First-principles data

r2SCAN run on Ti2HgBr4 (C2/m, No. 12) (remark: doubtful: the gap is so narrow that the bands may be inverted) finished: directional harmonic mean hole mass ⟨1/m_h*⟩⁻¹ = 1.567 mₑ
rVV10 run on MoSSe (R3m, No. 160) finished: directional harmonic mean hole mass ⟨1/m_h*⟩⁻¹ = 0.904 mₑ
r2SCAN run on Zn3TeS2 (Cmc2_1, No. 36) finished: directional harmonic mean hole mass ⟨1/m_h*⟩⁻¹ = 0.395 mₑ, mixing energy relative to ZnTe and ZnS in the P63mc structure = 33.16 meV per atom
LDA (VWN) run on ordered MgSn0.5Si0.5As2 (I-4, No. 82) finished: directional harmonic mean hole mass ⟨1/m_h*⟩⁻¹ = 0.216 mₑ
PBEsol run on ordered Mg0.4Cd0.6Se0.1S0.3Te0.6 (C2, No. 5) finished: directional harmonic mean hole mass ⟨1/m_h*⟩⁻¹ = 0.311 mₑ, mixing energy relative to Mg2Cd3Se2Te3 and Mg2Cd3S2Te3 in the I-4m2 structure = 0.458 meV per atom
PBEsol run on K2SbBr5 (C2, No. 5) finished: directional harmonic mean hole mass ⟨1/m_h*⟩⁻¹ = 0.928 mₑ
LDA run on ordered InSe0.75S0.25 (P2/m, No. 10) finished: directional harmonic mean hole mass ⟨1/m_h*⟩⁻¹ = 0.150 mₑ
r2SCAN run on SnGeSc4Te8 (C222) (remark: doubtful) finished: directional harmonic mean hole mass ⟨1/m_h*⟩⁻¹ = 0.196 mₑ
TM run on Ca3HfTi2Ir3Ga3 (Imm2, No. 44) finished: directional harmonic mean hole mass ⟨1/m_h*⟩⁻¹ = 0.892 mₑ
r2SCAN+D3(BJ) run on SnPt3S8 (P-3m1, No. 164) finished: directional harmonic mean hole mass ⟨1/m_h*⟩⁻¹ = 0.933 mₑ, mixing energy relative to SnS2 and PtS2 in the P-3m1 structure = -8.366 meV per atom
PBEsol run on KNaPH (P3m1, No. 156) finished: directional harmonic mean hole mass ⟨1/m_h*⟩⁻¹ = 1.020 mₑ, isotropic shear modulus μ (Hill approximation) = 9.51 GPa, isotropic Young's modulus in the Voigt–Reuss–Hill (VRH) scheme = 24.36 GPa, elastic constant C11 = 46.47 GPa, elastic constant C12 = 19.00 GPa
PBEsol run on ordered In0.2Al0.8As0.2P0.2Sb0.6 (Cm, No. 8) (remark: doubtful) finished: directional harmonic mean hole mass ⟨1/m_h*⟩⁻¹ = 0.178 mₑ
PBEsol run on Sr2AgSbO6 (I4/m, No. 87) finished: directional harmonic mean hole mass ⟨1/m_h*⟩⁻¹ = 1.490 mₑ, elastic constant C11 = 203.9 GPa, elastic constant C12 = 111.9 GPa, elastic constant C13 = 79.21 GPa, elastic constant C33 = 167.7 GPa, elastic constant C44 = -4.11 GPa
TM run on Ti2N2O (Cmc2_1, No. 36) (remark: doubtful) finished: directional harmonic mean hole mass ⟨1/m_h*⟩⁻¹ = 2.031 mₑ
TASK run on SbSeCl (R-3m, No. 166), free-standing 2D crystal, thickness 1 layer finished: directional harmonic mean hole mass ⟨1/m_h*⟩⁻¹ = 1.078 mₑ
PBEsol+D3(BJ) run on In2GaP2As (Cm) finished: directional harmonic mean hole mass ⟨1/m_h*⟩⁻¹ = 0.076 mₑ
r2SCAN run on Sc2Si2O7 (P21/c) (remark: doubtful) finished: directional harmonic mean hole mass ⟨1/m_h*⟩⁻¹ = 2.037 mₑ
BEEF-vdW run on Ti2FePdSb2 (I-42d, No. 122) finished: directional harmonic mean hole mass ⟨1/m_h*⟩⁻¹ = 0.753 mₑ
r2SCAN run on K2LiScCl6 (I4/m, No. 87) (remark: doubtful) finished: directional harmonic mean hole mass ⟨1/m_h*⟩⁻¹ = 1.915 mₑ
HISS run on PdSi3P2 (P1, No. 1) finished: directional harmonic mean hole mass ⟨1/m_h*⟩⁻¹ = 0.288 mₑ
mBJ run on AlIn3O6 (Cm) finished: directional harmonic mean hole mass ⟨1/m_h*⟩⁻¹ = 1.592 mₑ
r2SCAN+rVV10 run on NiC4N2H8O4 (C2/m, No. 12) finished: directional harmonic mean hole mass ⟨1/m_h*⟩⁻¹ = 1.397 mₑ, largest local magnetic moment (spin contribution) = 1.677 Bohr magnetons
PBEsol run on Cd5Se4Te (I-4) finished: directional harmonic mean hole mass ⟨1/m_h*⟩⁻¹ = 0.131 mₑ, isotropic shear modulus μ (Hill approximation) = 15.12 GPa, isotropic Young's modulus in the Voigt–Reuss–Hill (VRH) scheme = 41.18 GPa, elastic constant C11 = 65.97 GPa, elastic constant C12 = 38.99 GPa
TPSS run on ordered Al1.5Ga0.5Ge2O7 (P1, No. 1) (remark: doubtful) finished: directional harmonic mean hole mass ⟨1/m_h*⟩⁻¹ = 4.885 mₑ